Task: estimate the r2SCAN, for the best-conducting or the mean polarisation result for ThTc2Si2 in I4/mmm (remark: above a zero of ε1 at 1.99 eV that is too damped to count).
Answer: lowest plasmon energy (best-conducting or mean polarization) 6.37 eV

Q: What does r2SCAN+rVV10, for the best-conducting or the mean polarisation give for tetragonal TaNb$_4$Sb$_4$ in I4/m (remark: above a zero of ε1 at 0.40 eV that is too damped to count)?
A: The lowest plasmon energy (best-conducting or mean polarization) is 18.88 eV.

Q: What does PBEsol, for the best-conducting or the mean polarisation give for delta-tungsten mononitride in P$\bar{6}$m2 (wavelength: 532, thickness: 10) (remark: above a zero of ε1 at 2.64 eV that is too damped to count)?
A: The lowest plasmon energy (best-conducting or mean polarization) is 16.10 eV.

Task: estimate the r2SCAN, for the best-conducting or the mean polarisation result for η2-CuAl in C2/m (remark: above a zero of ε1 at 1.62 eV that is too damped to count).
Answer: lowest plasmon energy (best-conducting or mean polarization) 16.54 eV

Task: estimate the r2SCAN, for the best-conducting or the mean polarisation result for monoclinic HfTi$_5$C$_4$ in Cm (remark: above a zero of ε1 at 0.94 eV that is too damped to count).
Answer: lowest plasmon energy (best-conducting or mean polarization) 17.69 eV

Task: estimate the r2SCAN, for the best-conducting or the mean polarisation result for trigonal Ba$_7$Al$_{13}$ in P$\bar{3}$m1 (remark: above a zero of ε1 at 1.16 eV that is too damped to count).
Answer: lowest plasmon energy (best-conducting or mean polarization) 10.82 eV

Q: What does r2SCAN, for the best-conducting or the mean polarisation give for tetragonal Ta$_4$GeB in P4/mcc (remark: above a zero of ε1 at 0.94 eV that is too damped to count)?
A: The lowest plasmon energy (best-conducting or mean polarization) is 21.90 eV.

Task: estimate the r2SCAN+rVV10, for the best-conducting or the mean polarisation result for Fe3Co7 in C2/m (remark: above a zero of ε1 at 2.48 eV that is too damped to count).
Answer: lowest plasmon energy (best-conducting or mean polarization) 8.85 eV